- Ni5Ta3O12 (P1, No. 1): DFT-r2SCAN (remark: the magnetic order is undecided) largest atom-resolved magnetic moment 1.57 Bohr magnetons, volume magnetization μ0M 0.16 T, magnitude of the spin polarization at the Fermi level 100 %, energy of the lowest non-ferromagnetic order relative to the ferromagnetic state -10 meV per magnetic atom
- Li2ScZrPd2 (P4mm): DFT-r2SCAN (remark: the magnetic order is undecided) largest atom-resolved magnetic moment 0.29 Bohr magnetons, volume magnetization μ0M 0.00 T, magnitude of the spin polarization at the Fermi level 0.00 %, energy of the lowest non-ferromagnetic order relative to the ferromagnetic state -3.9 meV per magnetic atom
- La2GaOBrF (Cmcm): r2SCAN+rVV10 (remark: the magnetic order is undecided) largest atom-resolved magnetic moment 0.04 Bohr magnetons, volume magnetization μ0M 0.03 T, magnitude of the spin polarization at the Fermi level 26 %
- Ba6Mg2MnHfMo2O18 (I4/mmm, No. 139): r2SCAN+U largest atom-resolved magnetic moment 2.61 Bohr magnetons, volume magnetization μ0M 0.00 T, energy of the lowest non-ferromagnetic order relative to the ferromagnetic state -5 meV per magnetic atom
- CaPaSb2 (P4/mmm): DFT-r2SCAN largest atom-resolved magnetic moment 0.90 Bohr magnetons, volume magnetization μ0M 0.00 T, magnitude of the spin polarization at the Fermi level 0.00 %, energy of the lowest non-ferromagnetic order relative to the ferromagnetic state -14 meV per magnetic atom
- wurtzite MnO (P63mc): DFT-r2SCAN largest atom-resolved magnetic moment 3.88 Bohr magnetons, volume magnetization μ0M 0.00 T, energy of the lowest non-ferromagnetic order relative to the ferromagnetic state -225 meV per magnetic atom; vs observed: MnO (Fm-3m): ordered moment = 5 μB (for Mn, neutron diffraction)
- LiPr2BN2Te2 (C2, No. 5): r2SCAN+rVV10 (remark: 4f moments left out; the magnetic order is undecided) largest atom-resolved magnetic moment 0.10 Bohr magnetons, volume magnetization μ0M 0.02 T, magnitude of the spin polarization at the Fermi level 43 %
- CuCd2ZnS4 (I-42m, No. 121): r2SCANh (remark: the magnetic order is undecided) largest atom-resolved magnetic moment 0.49 Bohr magnetons, volume magnetization μ0M 0.00 T
- La2Gd4O9 (C2/m, No. 12): DFT-r2SCAN largest atom-resolved magnetic moment 6.84 Bohr magnetons, volume magnetization μ0M 0.00 T, energy of the lowest non-ferromagnetic order relative to the ferromagnetic state -3 meV per magnetic atom
- NiAl3Si2O10 (Pca21): DFT-r2SCAN (remark: the magnetic order is undecided) largest atom-resolved magnetic moment 0.91 Bohr magnetons, volume magnetization μ0M 0.07 T, energy of the lowest non-ferromagnetic order relative to the ferromagnetic state 0.0 meV per magnetic atom
- Li8MgNi (P4/nmm): DFT-r2SCAN largest atom-resolved magnetic moment 0.38 Bohr magnetons, volume magnetization μ0M 0.00 T, magnitude of the spin polarization at the Fermi level 0.00 %, energy of the lowest non-ferromagnetic order relative to the ferromagnetic state -5 meV per magnetic atom
- CuMoO4 (C2/m, No. 12): r2SCAN+U+rVV10 largest atom-resolved magnetic moment 0.69 Bohr magnetons, volume magnetization μ0M 0.00 T, energy of the lowest non-ferromagnetic order relative to the ferromagnetic state -49 meV per magnetic atom
- MnInF3 (Pm-3m, No. 221): r2SCAN+U largest atom-resolved magnetic moment 4.25 Bohr magnetons, volume magnetization μ0M 0.00 T, energy of the lowest non-ferromagnetic order relative to the ferromagnetic state -26 meV per magnetic atom
- NaY11Zr3TcO24 (P1): DFT-r2SCAN (remark: the magnetic order is undecided) largest atom-resolved magnetic moment 0.64 Bohr magnetons, volume magnetization μ0M 0.02 T, energy of the lowest non-ferromagnetic order relative to the ferromagnetic state 0.0 meV per magnetic atom
- Ru4Ge3 (I-43d, No. 220): DFT-r2SCAN largest atom-resolved magnetic moment 0.30 Bohr magnetons, volume magnetization μ0M 0.14 T, magnitude of the spin polarization at the Fermi level 55 %, energy of the lowest non-ferromagnetic order relative to the ferromagnetic state 5 meV per magnetic atom
- CaLa2Co2ThO8 (P4/mmm, No. 123): DFT-HSE06 largest atom-resolved magnetic moment 2.50 Bohr magnetons, volume magnetization μ0M 0.00 T, energy of the lowest non-ferromagnetic order relative to the ferromagnetic state -93 meV per magnetic atom